DFT results

| Crystal | Space group | System | Functional | Result |
|---|---|---|---|---|
| Y8Si | P4/mmm | - | DFT (r2SCAN) | density 4.08 g cm⁻³; ΔE vs. competing phases 203 meV per atom; cohesive energy 4.21 eV atom⁻¹; total density of states (TDOS) at E_F 0.96 per eV per atom |
| Ti3RuGa2Ge3 | Pnma | - | DFT (r2SCAN) | magnetic moment per atom 0.00 μ_B/atom |
| La2Sn2O5 | Cmme | - | r2SCAN+rVV10 | E_f -2.63 eV atom⁻¹ |
| MoRuAs2 | P21 | - | r2SCAN+rVV10 | magnetic moment per atom 0.00 μ_B/atom |
| CuNb2Br2F12 | P-1 | - | rev-vdW-DF2 | density 3.68 g cm⁻³; ΔE vs. competing phases 4 meV per atom |
| IrO3F | P2_1/c | - | r2SCAN+rVV10 | magnetic moment per atom 0.00 μ_B/atom |
| ZrNbMn4 | R3m | (01-12) facet | r2SCAN+rVV10 | γ_surf 2.40 J m⁻² |
| Hf2Sn4Nb2O13 | P1 | - | DFT (r2SCAN) | E_f -2.55 eV atom⁻¹ |
| FeSeF7 | Cmc2_1 | - | r2SCAN+U | magnetic moment per atom 0.00 μ_B/atom |
| CuTiO2(TeO3) | P21/c | - | r2SCAN+rVV10 | E_f -1.84 eV atom⁻¹ |
| ordered In0.4Al0.6N | Cmc2_1 | - | DFT (r2SCAN) | density 5.18 g cm⁻³; ΔE vs. competing phases 21 meV per atom; cohesive energy 4.95 eV atom⁻¹ |
| CuMnTeO4F2 | Pna21 | - | r2SCAN+U | G-modulus 43 GPa; Young's modulus 113 GPa |
| ZnAl2TaS6 | R-3m | - | r2SCAN+rVV10 | E_f -1.09 eV atom⁻¹ |
| LiFeO2 | Pmmn | - | r2SCAN+U | G-modulus 85 GPa; Young's modulus 210 GPa |
| YMgFeCo3 | R3m | - | DFT (r2SCAN) | density 6.52 g cm⁻³; ΔE vs. competing phases 91 meV per atom; cohesive energy 4.18 eV atom⁻¹; total density of states (TDOS) at E_F 0.65 per eV per atom |
| Fe3SiC | Cmcm | - | DFT (PBEsol) | G-modulus 111 GPa; Young's modulus 290 GPa |